compound & case & functional & remark & result \\
\hline
CHF$_3$ adsorbate on a bare hexagonal La$_2$O$_3$(0001) slab & coverage 0.83 per nm², intact & RPBE-D3//r2SCAN+rVV10 & not checked against measurements & adsorption energy (negative if bound) -0.21 eV \\
EtOH adsorbed on hydroxylated monoclinic ZrO2(-111), with 2.3 terminal OH, 2.3 bridging OH and 2.3 H2O per nm² & coverage 0.75 per nm², intact & r2SCAN+rVV10 & not checked against measurements & adsorption energy (negative if bound) -1.22 eV \\
Al(CH3)3 adsorbed on Al/Ni-terminated NiAl(110) precovered with 2.1 PF3 per nm² & 0.94 nm² cell & r2SCAN+rVV10//rev-vdW-DF2 & the same calculation in rev-vdW-DF2 missed its lab check on clean surfaces & adsorption energy (negative if bound) -1.05 eV; change in adsorption energy from the clean surface (positive if weaker) 0.04 eV \\
adsorbed SiH$_3$CH$_3$ on the Si-terminated (10$\bar{1}$2) surface of NbSi$_2$ at a preadsorbed Si coverage of 13.7 atoms nm⁻² & 1.53 nm² cell & r2SCAN+rVV10//rev-vdW-DF2 & the same calculation in rev-vdW-DF2 missed its lab check on clean surfaces; the layer has a lower arrangement that the search missed & adsorption energy (negative if bound) -0.36 eV \\
AlH2(dmap) adsorbed on Ni(111) & dmap: 1-dimethylamino-2-propoxide & rev-vdW-DF2 & this method missed its lab check; some starts fell apart, so it may be short-lived & adsorption energy (negative if bound) -2.38 eV; formation energy (against Al(s), CH4(g), H2O(g), NH3(g) and H2(g)) 1.35 eV \\
SiHCl$_3$ on MnP-type RhSi(011) (axes b < a < c), Si termination, precovered with 12.6 Si per nm² & 1.58 nm² cell & RPBE//rev-vdW-DF2 & the same calculation in rev-vdW-DF2 missed its lab check on clean surfaces; the search may have missed a lower arrangement of the layer & adsorption energy (negative if bound) 0.24 eV \\
C2H6 adsorbed on aminated monoclinic HfO2(001), with 3.8 bridging NH2 and 3.8 bridging OH per nm² & coverage 0.95 per nm², intact & HSE06-D3//r2SCAN+rVV10 & not checked against measurements; the surface is metastable, as it has a lower form & adsorption energy (negative if bound) -0.36 eV \\
AlH(CH$_3$)$_2$ adsorbed on the Al-terminated (001) face of θ-CuAl$_2$ after chlorine preadsorption to 9.6 atoms per nm² & 1.46 nm² cell & optB88-vdW//rev-vdW-DF2 & the same calculation in rev-vdW-DF2 missed its lab check on clean surfaces; the surface itself rearranges; the layer rearranges into a higher form than its reference, and a lower one may exist; the layer has a lower arrangement that the search missed; may include a further rebuilding of the surface & adsorption energy (negative if bound) -1.50 eV \\
Si(OEt)4 adsorbed on fluorinated anatase TiO2(101), with 5.2 terminal F and 5.2 bridging F per nm² & coverage 0.86 per nm², intact & HSE06-D3//r2SCAN+rVV10 & not checked against measurements; the gap nearly closes, so it's sensitive to the cell and method & adsorption energy (negative if bound) -0.75 eV \\
NH$_3$ adsorbed on the Mo(321) surface precovered with 14.4 × 10^14 NH/cm² & 1.11 nm² cell & r2SCAN+rVV10//rev-vdW-DF2 & the same calculation in rev-vdW-DF2 missed its lab check on clean surfaces; the search may have missed a lower arrangement of the layer & adsorption energy (negative if bound) -0.80 eV; change in adsorption energy from the clean surface (positive if weaker) 0.50 eV \\
SiBrI$_3$/TiSi$_2$(021) adsorption system (C49 phase, Si outermost layer, axes ordered a < c < b) & - & r2SCAN+rVV10//rev-vdW-DF2 & the same calculation in rev-vdW-DF2 missed its lab check; some starts fell apart, so it may be short-lived & adsorption energy (negative if bound) -0.59 eV; formation energy (against HBr(g), SiH4(g), HI(g) and H2(g)) -3.43 eV \\
Ti(OiPr)4 adsorbed on W(110), with half a layer of O in threefold hollows (2×1) & coverage 0.59 per nm², intact & vdW-DF2 & not checked against measurements & adsorption energy (negative if bound) -1.47 eV \\
Ir(111) precovered with 7.4 Si/nm² and bearing adsorbed Ir(C$_2$H$_4$)$_2$(acac) & 1.61 nm² cell, acac: acetylacetonate & optB88-vdW//rev-vdW-DF2 & the same calculation in rev-vdW-DF2 missed its lab check on clean surfaces & adsorption energy (negative if bound) -3.20 eV \\
SiH$_3$N(CH$_3$)$_2$/Si-terminated Mo$_3$Si(110) with an F precoverage of 14.8 nm⁻² & 1.35 nm² cell & RPBE//rev-vdW-DF2 & the same calculation in rev-vdW-DF2 missed its lab check on clean surfaces; the surface itself rearranges; the layer rearranges into a lower form than its reference; an adsorbed state may be short-lived; it may split as it lands; may include a further rebuilding of the surface & adsorption energy (negative if bound) 0.46 eV \\
PH$_3$/α-Al$_2$O$_3$(1$\bar{1}$02), hydroxylated (terminal OH: 4.1 nm⁻², bridging OH: 4.1 nm⁻²) & coverage 0.82 per nm², intact & r2SCAN+rVV10 & not checked against measurements & adsorption energy (negative if bound) -0.95 eV \\
B$_2$H$_6$(ads) on freestanding ML-WSe$_2$ & coverage 0.66 per nm², intact & ωB97M-V//r2SCAN+rVV10 & not checked against measurements & adsorption energy (negative if bound) -0.27 eV \\